With HSE06, we obtain for ferroelectric Pca21-phase ZrO<sub>2</sub> with uncompensated V_O (4.69% of O sites) (at zero stress, Zr<sub>32</sub>O<sub>61</sub> supercell without domain walls, tensor axes: 1 long axis, 3 along P (P = 0 in fluorite)) (remark: not checked against measurements) a piezoelectric constant e33 of -1.87 C/m², a piezoelectric constant e31 of -1.67 C/m², a piezoelectric constant e32 of -1.70 C/m², a piezoelectric constant e15 of -0.27 C/m² and a piezoelectric constant e24 of 0.63 C/m². With HSE06, we obtain for interstitial Cr (Cr<sub>i</sub>) in zinc-blende GeSi (remark: a lower state may be missing; a less sure level; may be too deep; less sure for a partly filled d or f shell; this method missed its lab check) a transition level above valence band (+1/0) of 1.06 eV and a transition level below conduction band (+1/0) of 0.03 eV. Calculations on Cu in Fm-3m (biaxial tension, ε<sub>xx</sub> = ε<sub>yy</sub>, σ<sub>zz</sub> = 0, z ⊥ (110)) with GGA-PBEsol (remark: past the first instability in r2SCAN) yield a mean in-plane true stress (at 20% biaxial strain) of 25.9 GPa, a mean in-plane true stress (at 22% biaxial strain) of 25.9 GPa, a mean in-plane true stress (at 24% biaxial strain) of 25.7 GPa and a mean in-plane true stress (at 26% biaxial strain) of 25.2 GPa. With LAK on r²SCAN geometries, we obtain for a Ga atom (neighbours O at 1.83, 1.86, 1.86 and 1.87 Å; nearest metal Zn at 2.81 Å; 2.53 Å from the defect) at interstitial H (charge 0; as H on metal; nearest metals Zn at 2.0 Å, Ga at 2.3 Å, Ga at 2.5 Å, Zn at 2.6 Å and Zn at 2.7 Å) in amorphous-phase InGaZnO<sub>4</sub> (remark: a learned potential made the glass; the structure isn't a minimum in HSE06; this form is never the stable one in HSE06) a net s spin on the atom (in its PAW sphere) of -0.002 electrons, a net p spin on the atom (in its PAW sphere) of -0.003 electrons and a net d spin on the atom (in its PAW sphere) of 0.001 electrons. With HSE06 on r²SCAN+rVV10 geometries, we obtain for antipolar orthorhombic HfO<sub>2</sub> (space group Pbca) with substitutional tantalum at 12.5% of cation sites and charge-compensating vacancies at 3.12% of cation sites (stress-free, Hf<sub>27</sub>Ta<sub>4</sub>O<sub>64</sub> SQS supercell, one configuration) (remark: not checked against measurements) a theoretical band gap (counting any defect levels) of 5.1 eV. With r²SCAN+rVV10//rev-vdW-DF2, we obtain for transfer of one H atom from adsorbed cyclo[CCHCHCHCH] to the surface, giving cyclo[CCCHCHCH]*, on the silicon-terminated (111) facet of CoSi<sub>2</sub> (remark: the same calculation in rev-vdW-DF2 missed its lab check) an activation barrier from the adsorbed reactant of 1.05 eV. Calculations on interstitial Re in diamond cubic Si in Fd-3m (net spin 1 μB at charge 0 and 2 μB at charge -1) with r²SCAN (remark: the spin is unsure; this method missed its lab check) yield a transition level above valence band (0/-1) of 0.76 eV and a transition level below conduction band (0/-1) of 0.01 eV. As measured, Si (Fd-3m) has a defect level below the conduction band of 0.07 eV (for Re, acceptor, interstitial, DLTS). With HSE06, we obtain for F on O's site next to P on Si's site in α-quartz SiO2 in P3221 (charge +1, spin 1/2, about C1 symmetry, nucleus: Si with 4 O at 1.59 to 1.68 Å, 2.97 Å from the atom with the most spin, mean of 2 alike) (remark: this charge is never the stable one) a net spin on the atom (in its Voronoi cell) of 0.001 electrons and a net d spin on the atom (in its PAW sphere) of 0.001 electrons.